At the r2SCAN level, Al₈Fe₂La (Pbam) shows a bulk modulus K of 96 GPa.